First-principles data

crystal & space group & functional & result \\
\hline
Br₈Ga₂NaPa & P2/m & r2SCAN+rVV10 & Nv at 300 K 7.1e+19 cm^-3; VB1–VB2 splitting 0.25 eV \\
Y5Pa2O12 & C2/m & DFT-r2SCAN & Nv at 300 K 6.5e+20 cm^-3; VB1–VB2 splitting in the spin channel of the VBM 2.68 eV; energy distance to the opposite-spin VBM 2.74 eV \\
MnO₇P₂ & P6₃/m & r2SCAN+U & Nv at 300 K 3.9e+20 cm^-3; VB1–VB2 splitting in the spin channel of the VBM 0.00 eV; energy distance to the opposite-spin VBM 0.10 eV \\
Mn₇O₂₄P₆ & P1̄ & r2SCAN+U & Nv at 300 K 3.7e+20 cm^-3; VB1–VB2 splitting in the spin channel of the VBM 0.00 eV; energy distance to the opposite-spin VBM 0.23 eV \\